DFT results

With r2SCAN ΔSCF on r2SCAN+rVV10 geometries, we obtain for a surface Cu atom (bonded to 9 Cu, and to Ga of the adsorbate; 0.1 Å below the adsorbate-free surface's top heavy atom) beside intact adsorbed GaF3 on bare Cu(111) surface (adsorbed at a surface density of 1.14 × 10¹⁴ per cm²) (remark: its lab check passed, but had no case like this) an E$_B$(Cu 2p3/2) (E$_F$ = 0, calibrated to one experimental line) of 932.98 eV, a Cu 2p3/2 BE shift from the substrate signal of 0.17 eV, an initial-state contribution to the Cu 2p3/2 core-level shift relative to the substrate peak of 0.28 eV and a relaxation contribution to the Cu 2p3/2 chemical shift with respect to the substrate peak of -0.11 eV.